First-principles data

With PBEsol, we obtain for ordered CdS0.8Se0.2 (R3m, No. 160) (-1.6% biaxial strain in the (10-10) plane) (remark: doubtful: the differences between the cells may be largely numerical noise or rounding) a m_e* of 0.10 m_e. With rev-vdW-DF2, we obtain for ordered GeS0.5Se0.5 (Pmn2_1, No. 31) (+1.5% biaxial strain in the (010) plane) an average volume per atom of 22.8 Å^3/atom. With r2SCAN, we obtain for 4H-Si a θ_D^el of 657.4 K. Measurements on Si (diamond, Fd-3m) find a Debye temperature of 625 K (mean value). With r²SCAN+rVV10, we obtain for HfCrN2 (P-6m2, No. 187) (on the lattice of HfWN2) (remark: doubtful) a density of states within about 0.2 eV of the Fermi energy of 0.372 states/eV per atom and an average v_F of 1.537 10⁵ m/s.